Computed values

clean Mo(110) vs. amorphous SiO₂ with 4.1 OH/nm², initial uptake of tricarbonyl(trimethylenemethane)ruthenium after the inhibitor (dimethylamino)trimethylsilane (100 Pa; a layer with a one-molecule gap in each cell wherever it stays), precursor partial pressure 10 Pa / transition-state theory on r2SCAN+rVV10 (no better than guessing on published processes) (remark: this method missed its lab check on sticking probabilities; first steps on ideal surfaces, not a film's selectivity; one patch of a glass that a learned potential made; the limits are for a further step that takes 1 s or no time; the reference surface relaxed to a lower form; the slab has a lower form; this approach missed its lab check on selectivity; uptake on Mo(110) may be too high; uptake on SiO2 is rough) / lower bound on the uptake rate on Mo(110) relative to that on SiO₂ at 250 °C, as log10: 15.7 / upper bound on log10 of the uptake-rate ratio, Mo(110) to SiO₂, at 250 °C: 17.4